Computed values

crystal & space group & system & method & remark & result \\
\hline
Sr$_4$Hf$_3$ZrO$_{12}$ & #2 & $\mathrm{N_{O}}$ center (site 6 of 6), 1 in 24 & r2SCAN & - & net spin moment of the cell 1 μB; largest spin moment on one atom 0.691 μB \\
Al8N7P & Cm & neutral Al vacancy (site 2 of 8), 32-atom cell & r2SCAN & doubtful & net spin moment of the cell 0.000 μB; largest spin moment on one atom 0.000 μB \\
InCu2Ce & Fm-3m, no. 225 & neutral copper-on-cerium antisite, calculated in a cell of 32 atoms & PBEsol & doubtful & net spin moment of the cell 2.976 μB \\
CuBC4N4 & P-43m & Se substituting for N, 25% Se & PBEsol+SOC & - & net spin moment of the cell 1 μB; largest spin moment on one atom 0.313 μB; largest orbital moment on one atom, in size 0.109 μB \\
Ga$_8$P$_3$As$_5$ & #3 & $\mathrm{Ga_{As}}^{0}$ center (site 2 of 3), 32-atom cell & r2SCAN+D3(BJ) & doubtful: the moment doesn't fit the electron count, so bands are partly filled on this k-mesh & net spin moment of the cell 1.037 μB; largest spin moment on one atom 0.137 μB \\
InAl$_4$P$_5$ & #82 & $\mathrm{O_{P}}$ center (next to 4 Al), 1 in 15 & SCAN+rVV10 & - & net spin moment of the cell 0.999 μB; largest spin moment on one atom 0.037 μB \\
Li2CoGeS4 & Pc & Te substituting for S (site 1 of 4), 1 in 16 & r2SCAN & - & net spin moment of the cell 12 μB; largest spin moment on one atom 2.414 μB \\
HZn$_2$BO$_4$ & #4 & $\mathrm{Cu_{Zn}}$ center (site 2 of 2), 1 in 8 & LDA+U & - & net spin moment of the cell 1 μB; largest spin moment on one atom 0.750 μB \\
Li6CoO4 & P42/nmc & Cd substituting for Li (site 2 of 2), 1 in 24 & Hartree-Fock & - & net spin moment of the cell 11 μB; largest spin moment on one atom 2.788 μB \\
CoCNO$_2$H$_5$Cl$_2$ & #15 & $\mathrm{V_{O}}^{0}$ center, 48-atom cell & r2SCANh & - & net spin moment of the cell 10 μB; largest spin moment on one atom 2.707 μB \\
ilmenite CdSnO3 & R-3 & Y substituting for Sn, 1 in 8 & PBEsol & - & net spin moment of the cell 1 μB; largest spin moment on one atom 0.088 μB \\
Na$_5$PuO$_6$ & #12 & $\mathrm{P_{O}}$ center (site 1 of 2), 1 in 18 & rVV10+U & - & net spin moment of the cell 4 μB; largest spin moment on one atom 1.645 μB \\